{"formula": "low-density non-crystalline InGaZnO₄ (mass density 5.24 g/cm³)", "case": "O atom (bonded to 1 In, 2 Ga and 1 Zn; 2.82 Å from the defect) at interstitial H (charge +1; as a hydroxyl; nearest metals Ga at 2.5 Å, Ga at 2.6 Å, Zn at 2.6 Å, In at 2.7 Å and Ga at 2.9 Å)", "xc": "DFT (r2SCAN)", "remark": "such values missed their lab check; a learned potential made the glass", "¹⁷O C_Q [MHz]": -2.59, "asymmetry ηQ of the quadrupole coupling tensor": 0.41}